zinc-blende GaAs in F-43m, Ba on Ga's site by HSE06 => shortest Ba–As separation, defect charge +1 2.96 Å, off-center displacement of Ba (charge state +1) 1.26 Å, shortest Ba–As separation, defect charge 0 2.93 Å, off-center displacement of Ba (charge state 0) 1.16 Å, shortest Ba–As separation, defect charge -1 2.91 Å, off-center displacement of Ba (charge state -1) 1.07 Å